First-principles data

[optB88-vdW//rev-vdW-DF2] SiHCl2(ads) → SiHCl(ads) + Cl(ads) on the Mo(321) surface (remark: not checked against measurements): reaction energy with each species adsorbed separately = -1.08 eV